DFT results

Compound  System  Theory  Remark  min E_seg vs. substitutional solute in bulk Mo (E_seg < 0: segregation favored) [eV]
Cu at a Σ = 7 (321)[-111] symmetric tilt boundary in BCC Mo  1 solute atom per 0.93 nm²  PBEsol  the same calculation in r2SCAN missed its lab check  -0.96